DFT results

With r2SCAN+rVV10 with HSE06 band edges, we obtain for a WSSe/W0.5Mo0.5S2 heterobilayer (remark: this method failed a lab check: barrier for holes) a valence band offset ΔEv (positive if lower in WSSe) of -0.794 eV.
Calculations on a WSi2N4/Bi2Se3 heterobilayer with r2SCAN+rVV10 with HSE06 band edges (remark: this method failed a lab check: barrier for holes) yield a valence band offset ΔEv (positive if lower in WSi2N4) of -0.626 eV.